Computed values

the ScAlGe (100) surface in P4/nmm, tetragonal (7.7 Å film) was studied in HSE06 (remark: doubtful: it includes the strain energy of another functional's geometry), where its surface formation energy equals 1.17 J/m2.

Pt₂Cu in Pnma, orthorhombic was studied in r²SCAN+SOC, where its density of electronic states g(E) within roughly 0.4 eV on either side of the Fermi level equals 0.810 states/eV per atom.

A substitutional W impurity at the Nb site (next to 3 C and 3 N) in Zr₃Nb₂CN₄ in Cm, monoclinic (1 in 6) was studied in PET-OMAD-S (machine-learned potential), where its energy of substitution equals 1.80 eV.

Ga₅AlP₆ in Pmm2, orthorhombic was studied in r²SCAN, where its calculated widest gap in the density of states around E_F equals 1.867 eV and its calculated HOMO-LUMO energy gap ΔE_HL equals 1.867 eV.

Ba3SrLa2O6 in C2 was studied in r²SCAN, where its Ba–neighbour distance averaged over the 6 closest atoms equals 2.764 Å and its Sr–neighbour distance averaged over the 6 closest atoms equals 2.631 Å.

Nb substituting for W in Na2WO4 in I41/amd (1 in 4) was studied in HSE03, where its calculated widest gap in the density of states around E_F equals 5.276 eV, its calculated HOMO-LUMO energy gap ΔE_HL equals 0.297 eV, its total spin magnetic moment of the cell equals 1 μB and its largest atomic spin magnetic moment equals 0.238 μB.

The (11-20) surface of SmCuO2 in R-3m (3.6 Å film) was studied in PBEsol, where its DOS spin polarization near E_F equals 100 % and its largest atomic spin magnetic moment equals 5.088 μB.

Within AM05, a neutral Al antisite on the Pd site (8-fold site) in Mg₃Pd₄Al₂ in P3̄m1, trigonal (36-atom cell, from the pure elements) (remark: doubtful: it includes the strain energy of another functional's geometry) is found to have a defect formation enthalpy ΔH_f of 1.42 eV.

GeC in P-6m2 was studied in PET-MAD-S 1.6 (machine-learned potential), where its atomic volume equals 12.1 A^3/atom.

the Sr₂CaBN₃ (110) surface in P4/mmm, tetragonal (7.8 Å film) was studied in GW (G₀W₀@r²SCAN), where its calculated VBM–CBM gap equals 2.40 eV.

Within HSE12s, a neutral Al vacancy defect in Mg₆ZnAl in P6̄m2, hexagonal (48-atom cell) (remark: doubtful) is found to have a density of electronic states g(E) within roughly 0.4 eV on either side of the Fermi level of 0.308 states/eV per atom.

Within PBEsol, the Sr₂Cu₂Zn (100) surface in Immm, orthorhombic (6.3 Å film) is found to have a WF of 2.76 eV.

Within HSE06, the GaGe₂Bi (110) surface in I4̄2d, tetragonal (6.4 Å film) (remark: doubtful) is found to have a density of electronic states g(E) within roughly 0.2 eV on either side of the Fermi level of 0.217 states/eV per atom.

Within HSE06, a neutral Si vacancy (site 1 of 10) in SnSi10C in Pm (48-atom cell, from the pure elements) (remark: doubtful: it includes the strain energy of another functional's geometry) is found to have a defect formation enthalpy ΔH_f of 3.35 eV.

A neutral Ag interstitial in NaAgC₂ in P4/mmm, tetragonal (32-atom cell) was studied in LDA (remark: doubtful), where its total spin magnetic moment of the cell equals 0.000 μB and its largest atomic spin magnetic moment equals 0.000 μB.

Cu₄MnSi₂S₇ in P1, triclinic was studied in AM05, where its largest atomic spin magnetic moment equals 4.129 μB.